HSE06-D3(BJ)//r2SCAN+rVV10 with a ωB97M-V cluster correction run on α-cristobalite SiO₂(101) surface with a coverage of 4.9 F/nm², etch step (*O)3SiF + CF2(g) → (*O)2SiF-CF2-*O (CF2 inserting into the Si-O back bond), 1.63 nm² slab model (remark: r2SCAN+rVV10 missed its lab check on barriers) finished: activation barrier (from the adsorbed state) = 0.79 eV, transition-state energy (relative to the separated reactants) = 0.60 eV, reverse barrier = 1.03 eV, overall barrier (largest rise from any state to a later one) = 0.79 eV